Simulation summary

Crystal & System & Functional & Remark & Saddle-point energy with respect to the gaseous reactant [eV] \\
\hline
reaction Ru(acac)3* → Ru(CH3C(O)CC(CH3)O)(acac)2* + H* on Al-terminated RuAl(100) precovered with 2.5 CH3 per nm² & 1.61 nm² cell, acac: acetylacetonate & optB88-vdW//rev-vdW-DF2 & the same calculation in rev-vdW-DF2 missed its lab check on clean surfaces' barriers; any barrier to entering the layer is left out & -1.91 \\